Within DFT-PBE, hexagonal VNbTa$_{2}$C$_{4}$ [P$\bar{6}$m2, no. 187] (2:2 superlattice) is found to have a net magnetization of 0.11 μ_B/atom.
Within DFT (LDA), orthorhombic NiPtCo [Imm2, no. 44] is found to have a net magnetization of 0.94 μ_B/atom.